Compound  Symmetry  Method  Result
ordered In0.25Ga0.75S  No. 156  PBE+D3(BJ)  bulk modulus 34 GPa
Pb2TeSeO6  Pm  DFT (PBEsol)  theoretical density 7.356 g/cm³; mean NN distance 1.944 Å; lattice parameter a 4.420 Å; unit cell dimension b 5.672 Å; cell length c 6.688 Å; interaxial angle β in the conventional cell 105.1 °